Computed values

According to DFT (r2SCAN), As substituting for Al in 2H-CuAlO2 (P63/mmc) (1 in 8) has a substitution energy of 7.95 eV.

According to optPBE-vdW, Ge substituting for Si in YCuSi (P63/mmc) (1 in 8) (remark: doubtful: it includes the strain energy of another functional's geometry) has a substitution energy of -0.09 eV.

According to WC, S substituting for N (3-fold site) in SrN6 (Fddd) (1 in 36) (remark: doubtful: it includes the strain energy of another functional's geometry) has a substitution energy of 1.29 eV.

According to MACE-MPA-0 (machine-learned potential), tungsten at the germanium position in GeAs2Te4 (R-3m, No. 166) (1 in 4) (remark: doubtful: it includes the strain energy of another functional's geometry) has a substitution energy of 1.83 eV.